Calculated properties

## α-cristobalite SiO2(101) surface with 4.9 single silanol groups per nm², C atom (in C6H18ClGaSbSi2; bonded to 3 H and Si; one of 6 alike) of the adsorbed product of the step O-GaCl2* + Sb(SiMe3)3 → O-GaCl(Sb(SiMe3)2)* + SiMe3Cl (earlier: GaCl3 monomer binds at O-H and loses Cl as HCl), areal coverage of 0.61 per square nanometer
r2SCAN on r2SCAN+rVV10 geometries results
remark: the product may have lower forms
Bader charge of C (ground state): -0.62 e
range of the initial-state C 1s shifts over the like atoms (highest less lowest): 0.37 eV